{"compound": "Nb4AsP3", "space_group": "No. 8", "system": "C_As defect (site 1 of 2), 1/4 substitution", "method": "HSE06 hybrid DFT", "remark": "doubtful: it includes the strain energy of another functional's geometry", "energy of substitution [eV]": 2.31}
{"compound": "YB6 (yttrium hexaboride)", "space_group": "No. 221", "system": "Ru_Y defect, 1/8 substitution", "method": "TM", "remark": "doubtful: it includes the strain energy of another functional's geometry", "energy of substitution [eV]": 5.21}